DFT results

| Compound | Space group | Method | ΔHf [eV per atom] |
|---|---|---|---|
| CsPdPu2S4 | Cmcm | r²SCAN | -1.70 |